Computed values

Compound & System & Theory & Remark & Result \\
\hline
amorphous Ga-Zn-O with Ga:Zn = 1:2 & Zn atom (neighbours O at 1.86, 1.93, 2.15 and 2.16 Å; nearest metal Zn at 2.81 Å; 3.08 Å from the defect) at interstitial H (charge +1; as a hydroxyl; nearest metals Zn at 2.4 Å, Ga at 2.4 Å, Zn at 2.5 Å, Zn at 2.7 Å and Ga at 2.9 Å) & LAK ΔSCF on r2SCAN geometries & not checked against measurements; a learned potential made the glass; without the cell's charged background, about 0.2 eV higher per unit of positive charge & Zn 2p chemical shift in binding energy, referenced to the average of all Zn sites in the defect-free film 0.29 eV \\
amorphous In-Zn-O with In:Zn = 1:5 & Zn atom (neighbours O at 1.95, 1.97 and 1.98 Å; H at 1.66 Å; nearest metal Zn at 2.92 Å; 1.66 Å from the defect) at an O vacancy with one H 2.6 Å away (charge +1; as H on metal; the missing O was bonded to 1 In and 3 Zn; the metals nearest to the vacant site are Zn at 2.4 Å, Zn at 2.6 Å, Zn at 2.7 Å, In at 2.9 Å and Zn at 3.1 Å) & LAK ΔSCF on r2SCAN geometries & not checked against measurements; a learned potential made the glass; includes a lasting rearrangement of the glass; without the cell's charged background, about 0.2 eV higher per unit of positive charge & Zn 2p chemical shift in binding energy, referenced to the average of all Zn sites in the defect-free film 0.46 eV \\
amorphous In-Zn-O with In:Zn = 1:2 & Zn atom (neighbours O at 1.98, 2.00 and 2.02 Å; H at 1.62 Å; nearest metal Zn at 2.80 Å; 1.62 Å from the defect) at an O vacancy holding two H (charge 0; as two H on metals; the missing O was bonded to 1 In and 3 Zn; nearest metals Zn at 1.8 Å, In at 1.8 Å, Zn at 2.2 Å, Zn at 2.7 Å and In at 3.2 Å) & LAK ΔSCF on r2SCAN geometries & not checked against measurements; a learned potential made the glass & Zn 2p chemical shift in binding energy, referenced to the average of all Zn sites in the defect-free film 0.11 eV \\
a-HfO$_{2}$/a-InGaZn$_{4}$O$_{7}$ stack & Zn atom (bonded to 3 O at 1.86 to 1.91 Å; 2.9 Å from the defect's centre; 5.9 Å into the amorphous InGaZn4O7 from the interface) at an O vacancy (charge +2; 5.5 Å into the amorphous InGaZn4O7 from the interface) in a stack & r2SCAN ΔSCF on HSE06 geometries & atoms' shifts narrowly missed their lab check; one small model of the interface; includes a wider rearrangement of the stack & Zn 2p core-level shift relative to the same atom in the defect-free structure 1.29 eV \\
amorphous oxide with a metal composition of In:Ga:Zn = 5:1:6 & nearest metal to an H on metal at interstitial H (charge -1) & LAK ΔSCF on r2SCAN geometries & not checked against measurements; a learned potential made the glass; without the cell's charged background, about 0.2 eV higher per unit of positive charge; some sites include a lasting rearrangement of the glass; most sites probably have a lower form & ΔE$_{B}$(Zn 2p) averaged over the 14 sites with a first coordination shell of 3 O and 1 H, measured from the mean Zn value in the film without defects 0.11 eV; ΔE$_{B}$(Zn 2p) averaged over the 4 sites with a first coordination shell of 4 O and 1 H, measured from the mean Zn value in the film without defects 0.03 eV \\